Compound, Space group, System, Method, Resistivity ρ at 300 K [micro-ohm cm]
MoWAl, Fmm2, -, PBEsol, 49.8
Y2Pt3Si, R-3m, same cell size and shape as Y2Rh3Si, r2SCAN, 20.4
Pt2Rh, P-3m1, -, r2SCAN, 11.4
Au2AgZn4, R-3m, -, PBEsol, 8.8